DFT results

| Crystal | Space group | Functional | Result |
|---|---|---|---|
| Er2OS2 | P21/c | r2SCAN | average Bader volume of Er 14.0 Å³; average Bader volume of O 12.6 Å³; average Bader volume of S 26.3 Å³ |
| Mg2IrSn2 | C2/m | r2SCAN | closest Ir–Sn contact distance 2.65 Å; closest Mg–Ir contact distance 2.79 Å |
| Ag4In2Al | Cm | r2SCAN | average volume per atom 19 Å³ per atom |
| NbW2B4 | Immm | r2SCAN | N(E_F) including spin-orbit coupling 0.30 per eV per atom; cohesion energy calculated with SO coupling 7.14 eV per atom |